formula  space group  case  method  remark  result
GaMnWC  P-6m2  -  PBEsol+DMFT  -  largest screened d-shell local moment in the paramagnetic phase 1.051 Bohr magnetons; largest instantaneous d-shell magnetic moment 2.184 Bohr magnetons; quasiparticle mass enhancement 2.163
SnHgSeTe  Amm2  -  r²SCAN+rVV10  -  density ρ 7.695 g/cm³; average nearest-neighbor distance ⟨dNN⟩ 2.807 angstrom; lattice parameter a 4.169 angstrom; unit-cell parameter b 4.083 angstrom; cell length c 13.34 angstrom; mean distance d_avg of the 5 nearest atoms from the Hg site 3.043 angstrom
AgCrZr2  P4/mmm  -  vdW-DF3-opt2  -  near-Fermi-level density of states (DOS, window half-width ≈ 0.2 eV) 1.031 states/eV per atom; average Fermi velocity 3.032 10⁵ m/s
Sn7Ge7Si2  P3m1  (10-10)-plane biaxial strain: -2%  SOGGA  -  volume 26.3 Å³/atom
Al2Hg2SeTe3  C2  -  HSE06  -  calculated band-gap energy 0.00 eV
AgLuP2  P4/nmm  -  PBEsol  -  calculated band-gap energy 0.00 eV
CdPb6Se7  I4/mmm  -  PBEsol  -  formation energy -0.52 eV/atom
SnAl2ZnO6  R3  R3 configuration, 77% heteroatomic pairs  PBEsol  -  hole effective mass (harmonic mean over directions) 2.172 m0; energy relative to the R3 ordering with 100% unlike pairs 6.075 meV per atom
HfTiN  P4/nmm  on the lattice of HfCrN  PBEsol  -  near-Fermi-level density of states (DOS, window half-width ≈ 0.2 eV) 0.723 states/eV per atom; C11 478.8 GPa; C12 344.9 GPa; C13 171.1 GPa; C44 140.9 GPa
Cu2V3Ta  P1  -  r2SCAN  -  calculated band-gap energy 0.00 eV
FrKGaAgCl6  F-43m  -  SCAN  -  volume 26.4 Å³/atom
Zn2Sb2O7  C2/m  +2.4% uniaxial strain along [001], other dimensions held  HSE06  doubtful  hole effective mass (harmonic mean over directions) 2.977 m0